Within SOGGA, a neutral Sn-on-Au antisite (4-fold site) in BaAu2AlSn (space group P4/nmm) (30-atom cell, from the pure elements) (remark: doubtful: it includes the strain energy of another functional's geometry) is found to have a formation energy of 0.09 eV.